Compound; Symmetry; Case; Theory; Remark; Result
RbCu4Se3; No. 123; -; DFT-r2SCAN; -; magnetic moment 0.0 μB per atom
Zr2BN; Cmcm; -; DFT-r2SCAN; -; bulk elastic modulus 210 GPa
CsTbCdTe3 (010) surface; No. 63; -; HSE06, as a correction to r2SCAN+rVV10; 4f levels left out; "HSE06 ionisation potential (IP) 3.08 eV; HSE06 electron affinity 0.90 eV"
Nd6OsTe2; No. 189; -; DFT-r2SCAN; -; "ρ 8.23 g/cm3; decomposition energy ΔE_d (compound minus competing phases) 7 meV/atom; N(E_F) 0.80 per eV per atom"
LiAg5Cd4; P-1; (122) surface; DFT-r2SCAN; -; workfunction 4.3 eV
Mg2Zn3SeS4; No. 119; -; DFT-HSE06; -; calculated energy gap 3.3 eV
Hf15CdGe16; No. 8; -; DFT-r2SCAN; -; bulk elastic modulus 130 GPa
CaSm2FeS5; No. 140; -; DFT-r2SCAN; "4f moments left out; the magnetic order is undecided"; magnetic moment 0.4 μB per atom
PtAu5 (101) surface; No. 12; -; DFT-r2SCAN; -; surface energy per unit area 1.0 J/m2
CuGaTeS; No. 9; -; DFT-HSE06; -; "calculated E_g (direct) 1.69 eV; calculated E_g (with SOC) 1.62 eV"
AgCuAl2Se4 (102) surface; No. 82; -; DFT-r2SCAN; -; surface energy per unit area 0.5 J/m2
MoSi2-type Zr2Pd (001) surface; -; -; RPBE; -; ΔE_H (RPBE) -0.598 eV
wurtzite GaN; P63mc; neutral N vacancy; r2SCAN with the RPA's correction; -; V_N formation energy (RPA-corrected) 4.10 eV
tellurium tetrafluoride (103) surface; No. 19; -; r2SCAN+rVV10; -; ionisation energy 8.4 eV
ordered ZnTe0.25Se0.75; No. 215; -; r2SCAN+rVV10; -; "G 28 GPa; tensile modulus 74 GPa"
InAsSe; No. 62; -; DFT-r2SCAN; -; magnetic moment 0.0 μB per atom
Si29C3; No. 217; no spin; B3LYP; -; calculated energy gap 1.2 eV
CdGaBO4; No. 62; -; DFT-HSE06; -; cell volume per atom 10 Å³/atom
Pt8Ag; No. 162; -; DFT-r2SCAN; -; bulk elastic modulus 250 GPa
Ti5Al2CN2; No. 166; -; DFT-r2SCAN; -; bulk elastic modulus 170 GPa
nickel tellurite; No. 62; -; r2SCAN+U; -; calculated E_g (direct) 2.93 eV
SrHfP2; No. 166; -; DFT-HSE06; -; ΔE_f -1.3 eV/atom
Na2HgPb; Cmcm; -; r2SCAN+rVV10; -; "ρ 6.75 g/cm3; decomposition energy ΔE_d (compound minus competing phases) 27 meV/atom; energy of cohesion 1.75 eV/atom; N(E_F) 0.25 per eV per atom"
CdI2-type nickel dioxide; -; nickel-site bismuth; the study of a defect (r2SCAN+rVV10, along one configuration coordinate); -; "full width at half maximum of the defect emission at 300 K 0.35 eV; Huang–Rhys parameter S of the defect center 4.6"
CaZnSi3O8; No. 2; -; DFT-HSE06; -; calculated energy gap 6.1 eV
TbRh2Sn; No. 139; -; DFT-r2SCAN; 4f moments left out; magnetic moment 0.0 μB per atom
Sm2RhGe3; No. 194; elements: metals; DFT-r2SCAN; -; minimum swap energy ΔE_swap over pairs of unlike atoms 1.11 eV
HgZnTe2; P-4m2; -; r2SCAN+rVV10; -; ΔE_f -0.3 eV/atom
Sm5Bi4Te; No. 87; -; r2SCAN+rVV10; -; ΔE_f -1.3 eV/atom
DyWB4; No. 55; -; r2SCAN+rVV10; 4f levels left out; calculated energy gap 0.2 eV
La4SiO2 (109) surface; No. 139; -; DFT-r2SCAN; -; surface energy per unit area 0.7 J/m2
Ruddlesden-Popper Sr3Mo2O7; No. 139; -; DFT-r2SCAN; -; bulk elastic modulus 159 GPa